PBE run on AlMnSi (P4/mmm) finished: heat of formation = -0.32 eV atom⁻¹
r2SCAN run on Ir2UPa (F-43m) finished: ρ = 19.47 g/cm^3, energy above the lowest-energy combination of other phases = 172 meV per atom, atomization energy per atom = 7.17 eV atom⁻¹, Fermi-level density of states = 0.62 per eV per atom